Calculated properties

* C4H16Fe3N4Se4 (space group C2/c): r2SCAN+rVV10 theoretical E_gap 0.67 eV
* Ti5NbRu4 (space group P4/mmm): DFT (r2SCAN) mean net atomic charge of Ti from Bader analysis 1.33 e, mean net atomic charge of Nb from Bader analysis -0.60 e, mean net atomic charge of Ru from Bader analysis -1.51 e